Simulation summary

ReW3S7Te (space group P3m1) / LDA (remark: doubtful) / density of states within about 0.4 eV of the Fermi energy 0.320 states/eV per atom / maximum atom-resolved spin moment 0.000 Bohr magnetons
Ca2BiInS5 (space group Cmc2_1), at 6 GPa / HSE06 / calculated band gap Eg 2.4 eV
Ni2PtAl3 (space group P3m1), +0.5% biaxial strain in the (10-10) plane / r2SCAN / average volume per atom 13 Å^3/atom
Cd6S2Se3Te (space group Pm), +1.6% uniaxial strain along [001] / Stillinger-Weber (force field) / average volume per atom 28 Å^3/atom
ordered SrMn2Si1.5Ge0.5 (space group Amm2), at 6 GPa / PBEsol / average volume per atom 16 Å^3/atom
Ag3AlF8 (space group C222), +1% uniaxial strain along [100] / r2SCAN / density of states within about 0.4 eV of the Fermi energy 0.484 states/eV per atom / ΔE vs. the undeformed cell 0.005 meV per atom / uniaxial tensile stress (negative in compression) 0.282 GPa
Zr3Co3Zn2Hg (space group Amm2), -4.5% biaxial strain in the (001) plane / r2SCAN (remark: doubtful) / average volume per atom 16 Å^3/atom
Ag2Cu2TiS4 (space group I-42m) / B3LYP / calculated smallest direct gap 3.129 eV
Hg2CdTe3 (space group P-3m1) / LDA / density of states within about 0.2 eV of the Fermi energy 0.474 states/eV per atom / G_VRH 22.63 GPa / E_Hill 60.66 GPa / c11 93.01 GPa / c12 45.66 GPa / c13 51.08 GPa
Be2HgZn2Se5 (space group R3m) / EV93 / CBM effective mass 0.18 m0
Sr2ZrRuO6 (space group I4/m) / LDA / magnetic moment per atom 0.2 μB/atom
orthorhombic zinc silicon nitride, +1.5% shear strain between [001] and [100] / MS-B86bl / hole effective mass (harmonic mean over directions) 1.129 m0